Crystal & Space group & Method & Energy of formation [eV/atom] \\
\hline
CSi$_9$ & R3m & HSE06 & 0.21 \\
MgCu2SbS4 & I-42m & vdW-DF3-opt1 & -0.56 \\